Simulation summary

[PET-MAD-S 1.6 (machine-learned potential)] ZnCdSn2P2As2 (space group C2), +2% uniaxial strain along [001] (remark: without LO-TO splitting): highest-frequency Γ mode without LO–TO splitting = 320 cm^-1
[DFT-r2SCAN] Fr2Cs3RbH6 (space group #8) (remark: without LO-TO splitting): highest-frequency Γ mode without LO–TO splitting = 715 cm^-1
[DFT-r2SCAN] ZnYScAl (space group #216): electron-phonon coupling parameter = 0.250, electron mean free path λ (300 K) = 6.573 nm
[DFT-PBEsol] α2-Ti3Ga: lowest optical phonon frequency at Γ (imaginary shown as negative) = 133.4 cm^-1